Simulation summary

gas-phase reaction Si(CH3)3(N(C(CH3)(NCH3))(CH3)) → Si(CH2)(CH3)(N(C(CH3)(NCH3))(CH3)) + CH4 | transition-state theory on ωB97M(2)//PBE0-D3(BJ) with Lindemann falloff (remark: the same calculation in ωB97M-V missed its lab check on main-group rates) | log10 of the rate constant in s⁻¹ (300 °C, in 100 Pa of N2): -16.8
an adlayer of NH on Al-terminated θ-CuAl2(001), 1.46 nm² cell | RPBE//rev-vdW-DF2 (remark: not checked against measurements; lies above a mixture of thinner and denser layers in rev-vdW-DF2) | mean formation energy per adsorbate (6.2 per nm², against NH3(g) and H2(g)): -0.96 eV | mean formation energy per adsorbate (8.2 per nm², against NH3(g) and H2(g)): -0.72 eV
clean (0001) surface of ruthenium, C atom (bonded to 3 H and C; one of 4 alike) of intact adsorbed Hf(NEtMe)4, adsorbed at a surface density of 0.63 × 10¹⁴ per cm² | r2SCAN+rVV10 | shortest bond length C-H: 1.09 Å | longest bond length C-H: 1.10 Å | bond length C-C: 1.50 Å | height above the adsorbate-free surface's top heavy atom: 3.2 Å
O-covered Ir(111) (0.25 ML, fcc sites, 2×2), Co atom (bonded to H, 5 C and Co) of intact adsorbed dicobalt hexacarbonyl tert-butylacetylene, adsorbed at a surface density of 0.98 × 10¹⁴ per cm² | r2SCAN+rVV10 (remark: at best metastable, as a reacted form is lower) | bond length Co-H: 1.65 Å | shortest bond length Co-C: 1.77 Å | longest bond length Co-C: 2.13 Å | bond length Co-Co: 2.45 Å | height above the adsorbate-free surface's top heavy atom: 2.5 Å
reactant complex of the gas-phase protolysis MoH2Cp2 + CH3OH → MoH(CH3O)Cp2 + H2, in the singlet electronic state | r2SCAN-D4//ωB97X-D3(BJ) (remark: not checked against measurements) | enthalpy at 298 K relative to the separated reactants: -29.2 kJ/mol
clean Si(100)-p(2×2) with buckled dimers, gain peak (mostly the antisymmetric deformation of CH3 bonded to Si) in the infrared difference spectrum (after less before, reacting groups only, field normal to the surface, 20 cm-1 line width) of the step SiMe3Cl → SiMe3* + Cl*, lateral cell size 1.2 nm² | r2SCAN+rVV10 (remark: the product may have lower forms) | harmonic wavenumber: 1445 cm-1
amorphous InZnO_x (In/Zn = 1/1), O atom (bonded to 4 In; 3.04 Å from the defect) at an O vacancy (charge +2; the missing O was bonded to 3 In and 2 Zn; nearest metals In at 2.0 Å, In at 2.4 Å, Zn at 2.5 Å, Zn at 2.7 Å and In at 2.7 Å) | r2SCAN (remark: not checked against measurements; a learned potential made the glass; without the cell's charged background, about 0.2 eV higher per unit of positive charge; with the core hole its sign may differ) | initial-state O 1s binding-energy shift (relative to its element's mean in the defect-free film): 0.39 eV | initial-state O 1s binding-energy shift (relative to the same atom without the defect): -0.01 eV
MoO₂Cl₂ adsorbed on a freestanding MoS₂ monolayer with one S vacancy per 16 top-layer S sites, undissociated, 0.72 molecules/nm² | r2SCAN+rVV10 (remark: not checked against measurements; at best metastable, as a reacted form is lower in r2SCAN+rVV10) | adsorption energy (negative if bound): -0.48 eV
gaseous AlMe(OH2), name: aqua(methyl)aluminium | ωB97M-V//ωB97X-D3(BJ) (remark: not checked against measurements; more diffuse functions might bind the anion more; the ion is at best metastable; a dipole-bound anion wouldn't show in this basis) | adiabatic electron affinity (the anion is in loosely held pieces): -0.13 eV
bare tungsten(110), reaction Mo(CO)6 → Mo(CO)5* + CO* at a full inhibitor layer of methanesulfonic acid (bound by MeSO3H → CH3SO3* + ½ H2; 6.1 per nm²), A = 1.48 nm², P = 10 Pa | transition-state theory on r2SCAN+rVV10 (remark: not checked against measurements; from a constrained structure, not a true saddle; the final products' energy is unknown; with estimated vibrations) | log10 of the net rate per site in s⁻¹, ignoring competing reactions (150 °C): -89.0 | log10 of the net rate per site in s⁻¹, ignoring competing reactions (250 °C): -72.5 | log10 of the net rate per site in s⁻¹, ignoring competing reactions (350 °C): -61.2
monoclinic HfO₂, hydrogen substituting for oxygen, at the 4e position with 3 Hf and 1 O nearest neighbours, average bond length 2.19 Å, under the growth conditions giving the lowest formation energy, Δμ(H) = -0.71 eV, Δμ(O) = -5.59 eV vs. the elemental references | r2SCAN with HSE06 band edges (remark: not checked against measurements) | formation energy with Fermi level at valence band top (charge +1): -3.65 eV | formation energy with Fermi level at valence band top (charge -1): 6.79 eV | formation energy with Fermi level in mid gap: -0.81 eV
amorphous In-Ga-Zn oxide (In:Ga:Zn = 5:1:3), O atom (bonded to 1 In, 1 Ga and 2 Zn at 1.93 to 2.17 Å), defect-free, quenched sample 4 | HSE06 on r2SCAN geometries (remark: such values missed their lab check; a learned potential made the glass) | quadrupole coupling C_Q of ¹⁷O: 2.18 MHz
initially unpassivated molybdenum (100) surface with chlorine adsorbed to an areal density of 15.2 atoms/nm², removal of one surface atom as MoCl5(g), lateral cell area of 0.79 nm² | RPBE//r2SCAN+rVV10 (remark: not checked against measurements; a rebuilt layer, which a real surface needn't reach; an upper bound; r2SCAN+rVV10's magnetism here may be an artefact) | removal energy (at the easiest site found, with any ligands taken from the surface): -0.45 eV
MoO2Cl2 adsorbed on bare wurtzite ZnO(10-10), coverage 0.75 per nm², reacted: split into MoO2Cl (on O and Zn) and Cl (on Zn), 1 Mo-Cl bond opened | rev-vdW-DF2//r2SCAN+rVV10 (remark: not checked against measurements; other products may be lower) | reactive adsorption energy from the gas (negative if exothermic): -2.70 eV
wurtzite GaN (P63mc), Na on Ga's site, net spin 1 μB at charge -1 and 0 μB at charge -2 | HISS | mass-weighted displacement ΔQ between the charge states (-1/-2): 1.78 amu^½ Å | largest displacement of an atom between the charge states (-1/-2): 0.12 Å
a layer of atomic F on the Al/Ni-terminated NiAl(110) surface, 10.0 F atoms/nm² | RPBE on rescaled rev-vdW-DF2 geometries (remark: the same calculation in rev-vdW-DF2 missed its lab check on pure metals; metastable, as a structure with a displaced host atom lies lower) | mean adsorption energy per F atom (F taken from gaseous HF minus ½ H2, negative if exothermic): -0.79 eV